Calculations on the etch step (*Ge)GeF3 + HF(g) + HF(g) → *GeH + GeF4(g) + HF(g) (HF breaking the last Ge-Ge back bond, with a second HF as the proton's relay; once the site has reacted with 2 HF) on Ge(111), with one H on each top Ge atom (1.25 nm² cell) with rev-vdW-DF2//r2SCAN+rVV10 (remark: not checked against measurements) yield a co-adsorption energy of both molecules before reaction (negative if bound) of -0.82 eV and a reaction energy (from the separated reactants to the separated products, at the best site found) of 0.35 eV.